- intermetallic Ti₃Co₂Cu₃ (P6̄2m, no. 189), (101̄0) face, 16.8 Å thick layer: HSE06 (remark: doubtful: it includes the strain energy of another functional's geometry) specific surface energy 2.74 J m⁻²
- magnesium boron nitride (Mg₃BN₃) (P6₃/m, no. 176), (0001) face, 11.2 Å thick layer: PBEsol specific surface energy 0.78 J m⁻²
- β-silver cadmium iodide (I4̄2m, no. 121), (101) face, 11.3 Å thick layer: LDA (remark: doubtful: it includes the strain energy of another functional's geometry) specific surface energy 0.16 J m⁻²
- intermetallic Hf₂MnIr (P4/mmm, no. 123), (110) face, 11.2 Å thick layer: r2SCAN specific surface energy 1.93 J m⁻²
- BaPtTeO₆ (P312, no. 149), (112̄0) face, 7.9 Å thick layer: SevenNet-l3i5 (machine-learned potential) (remark: doubtful: the cells may differ in a second way, such as a distortion that only some of them made, so their differences needn't come from the stated change) specific surface energy 0.94 J m⁻²
- intermetallic RhZnSn (F4̄3m, no. 216), (110) face, 10.7 Å thick layer: PBEsol specific surface energy 1.15 J m⁻²
- intermetallic Ti₃Ru₃Ni₂Al₂ (Amm2, no. 38), (010) face, 6.2 Å thick layer: r2SCAN specific surface energy 2.36 J m⁻²
- güggenite (MgCu₂O₃), (010) face, 9.3 Å thick layer: r2SCAN (remark: doubtful: it includes the strain energy of another functional's geometry) specific surface energy 1.53 J m⁻²
- lutetium oxide (LuO₂) (C2/m, no. 12), (010) face, 7.1 Å thick layer: LDA (remark: doubtful: it includes the strain energy of another functional's geometry) specific surface energy 1.66 J m⁻²
- ordered In₀.₂Al₀.₈P₀.₂As₀.₈ (Cm, no. 8), (010) face, 8.1 Å thick layer: HSE06 specific surface energy 0.75 J m⁻²
- intermetallic Mg₂YGa₄ (C2/c, no. 15), (001) face, 8.7 Å thick layer: HISS (remark: doubtful: it includes the strain energy of another functional's geometry) specific surface energy 0.96 J m⁻²
- hafnium nickel silicide (Hf₂NiSi₂) (P4/mbm, no. 127), (100) face, 6.1 Å thick layer: PET-OMat-S (machine-learned potential) specific surface energy 2.04 J m⁻²
- intermetallic TiVMoCo (P4mm, no. 99), (110) face, 4.3 Å thick layer: PBEsol specific surface energy 2.47 J m⁻²
- nickel antimonide (Ni₃Sb) (I4/mmm, no. 139), (100) face, 3.7 Å thick layer: HISS (remark: doubtful: it includes the strain energy of another functional's geometry) specific surface energy 1.86 J m⁻²
- cesium silver selenide (CsAg₃Se₂) (C2/m, no. 12), (100) face, 22.8 Å thick layer: PBEsol specific surface energy 0.46 J m⁻²
- vanadium tungsten silicide (VW₂Si₆) (Immm, no. 71), (010) face, 3.9 Å thick layer: r2SCAN+rVV10 (remark: doubtful: it includes the strain energy of another functional's geometry) specific surface energy 2.67 J m⁻²